Simulation summary

gaseous FSO3H (name: fluorosulfonic acid) was studied in CCSD(T)//ωB97X-D3(BJ) (remark: not checked against measurements), where its adiabatic electron affinity (the anion is in loosely held pieces) equals 2.18 eV and its anion vertical detachment energy (the anion is in loosely held pieces) equals 4.25 eV.
Within PBE0-D3(BJ), the gas-phase reaction SnMe(OH)3 → Sn(OH)3 + Me is found to have a bond dissociation enthalpy at 298 K of 278.5 kJ/mol and a reaction entropy at 298 K and 1 bar of 163 J/(mol K).
SiCl<sub>4</sub> adsorbate on a clean InP(110) substrate (coverage 0.68 per nm², reacted: split into SiCl3 (on P) and Cl (on In), 1 Si-Cl bond opened) was studied in HSE06-D3//r2SCAN+rVV10 (remark: the same calculation in r2SCAN+rVV10 missed its lab check; other products may be lower), where its reactive adsorption energy from the gas (negative if exothermic) equals -1.80 eV.
dissociative electron attachment to gas-phase Mo(C2H4)(CO)5 producing Mo(CO)5⁻ and C2H4 was studied in r2SCAN-D4//ωB97X-D3(BJ) (remark: not checked against measurements), where its thermochemical threshold energy at 0 K equals -0.95 eV.
A Zn atom (bonded to 4 O; 3.81 Å from the defect) at an O vacancy holding two H (charge +2; as one H on metal and a hydroxyl; the missing O was bonded to 4 In; nearest metals In at 2.3 Å, In at 2.3 Å, In at 2.3 Å, In at 2.6 Å and Ga at 3.6 Å) in amorphous InGaZnO4 of low density (5.53 g/cm³) was studied in DFT (r2SCAN) (remark: not checked against measurements; a learned potential made the glass; without the cell's charged background, about 0.2 eV higher per unit of positive charge; with the core hole its sign may differ), where its initial-state Zn 1s binding-energy shift (relative to its element's mean in the defect-free film) equals 0.63 eV and its initial-state Zn 1s binding-energy shift (relative to the same atom without the defect) equals 0.03 eV.
Within scalar-relativistic r2SCAN, an isolated neutral C–Sc atom pair (lowest electronic state found, classical scattering, repulsive part of the potential, Sc projectile on a stationary C target, lab-frame energy) (remark: not checked against measurements) is found to have a nuclear stopping cross section (at 474 eV) of 302 eV Å², a nuclear stopping cross section (at 1423 eV) of 523 eV Å², a nuclear stopping cross section (at 4743 eV) of 739 eV Å² and a nuclear stopping cross section (at 14229 eV) of 871 eV Å².
Within HSE06 on r2SCAN geometries, a Zn atom (bonded to 4 O at 1.94 to 2.08 Å) in amorphous Ga-Zn mixed oxide with a molar Ga-to-Zn ratio of 1:5 (pristine structure from quench run 2) (remark: such values missed their lab check; a learned potential made the glass) is found to have a quadrupole coupling C_Q of ⁶⁷Zn of 23.2 MHz.
Within CCSD(T)//ωB97X-D3(BJ), gaseous BiH (name: bismuth monohydride) (remark: not checked against measurements) is found to have a vertical ionization energy of 8.04 eV, a vertical electron affinity of 1.18 eV, an adiabatic electron affinity of 1.21 eV and an anion vertical detachment energy of 1.19 eV.
the AlH<sub>2</sub>Br/W(110) adsorption system was studied in rev-vdW-DF2 (remark: this method missed its lab check on binding energies; some starts fell apart, so it may be short-lived), where its harmonic free energy of adsorption at 10 Pa (200 °C) equals -2.12 eV, its harmonic free energy of adsorption at 10 Pa (300 °C) equals -1.87 eV and its harmonic free energy of adsorption at 10 Pa (400 °C) equals -1.61 eV.
Within hybrid DFT (HSE06), the Va<sub>Si</sub>–F<sub>O</sub> pair in sinoite (Si<sub>2</sub>N<sub>2</sub>O) (charge -2, spin 1/2, about C1 symmetry, nucleus: N with 2 Si at 1.68 Å, with the most spin) is found to have an isotropic ¹⁴N hyperfine coupling a of 52.3 MHz, an axial ¹⁴N hyperfine coupling b (A∥ = a + 2b) of 36.6 MHz, a quadrupole coupling eQVzz/h of ¹⁴N of 5.15 MHz, a field-gradient asymmetry η of 0.67, a net spin on the atom (in its Voronoi cell) of 0.782 electrons and a net s spin on the atom (in its PAW sphere) of 0.028 electrons.
gaseous HfCl4(PMe3)⁻ (doublet, anion of: tetrachloro(trimethylphosphine)hafnium) was studied in ωB97X-D3(BJ), where its highest Hirshfeld spin population on one Cl atom equals 0.08 and its Hirshfeld spin population on the trimethylphosphine ligand equals 0.12.
The etch reaction SnF4(s) + 4 Hacac(g) → Sn(acac)4(g) + 4 HF(g) of bulk SnF4 (space group I4/mmm) was studied in r2SCAN+rVV10, where its overall reaction energy per atom removed equals 2.36 eV.
Within DD-PBE0, hydrogen interstitial defect in amorphous In-Ga-Zn oxide of metal composition In:Ga:Zn = 1:3:6 (model 3 (154 atoms/cell)) (remark: a learned potential made the glass; the activation energy is too high, to judge by measurements) is found to have a long-range migration barrier from the deepest site (charge +1) of 1.32 eV.
the gas-phase dissociation ZnCl(acac)⁻ → Zn(acac)⁻ + Cl (acac: acetylacetonato) was studied in ωB97M-V//ωB97X-D3(BJ) (remark: not checked against measurements), where its dissociation energy at 0 K equals 3.81 eV.
Within RPBE on rescaled rev-vdW-DF2 geometries, O in-diffusion at Si-terminated tetragonal MoSi<sub>2</sub>(112) (oxygen at 1.2 atoms per nm², moving from its lowest energy minimum at depths up to 2.15 Å to its lowest at depths of 2.15 to 4.3 Å) (remark: not checked against measurements) is found to have an overall barrier (without zero-point energy) of 1.13 eV.
a free-standing (011) slab of polar orthorhombic (Pca21) ZrO<sub>2</sub> with 12 cation layers (polarization along c, per 38 Å² cell: 3 H<sub>2</sub>O on each side, 1 H⁺ removed from the positive side and added to the negative side) was studied in r2SCAN on r2SCAN+rVV10 geometries (remark: not checked against measurements; rough, as the bare film leaves this phase), where its energy change from the bare film (per cell, taking up H2O, negative if favorable) equals -7.112 eV.